Computed values

Calculations on a neutral La vacancy defect in monoclinic AlLaGeO5 (space group C2/c, no. 15) (32-atom cell, from the pure elements) with r2SCAN+rVV10 yield a defect formation energy of 13.7 eV.

With vdW-DF2, we obtain for a neutral O vacancy defect (site 4 of 4) in monoclinic ordered Mg0.625Zn0.375O (space group P2/m, no. 10) (32-atom cell, from the pure elements) (remark: doubtful: it includes the strain energy of another functional's geometry) a defect formation energy of 6.1 eV.

Calculations on a neutral P-on-Ga antisite (site 2 of 3) in orthorhombic Ga5InP4As2 (space group C222, no. 21) (24-atom cell, from the pure elements) with PET-MAD-S 1.6 (machine-learned potential) yield a defect formation energy of 2.6 eV.

Calculations on a neutral Rh-on-Sn antisite (7-fold site) in cubic Sn7Rh3 (space group Im-3m, no. 229) (40-atom cell, Rh-rich) with HSE06 (remark: doubtful: it includes the strain energy of another functional's geometry) yield a defect formation energy of -0.8 eV.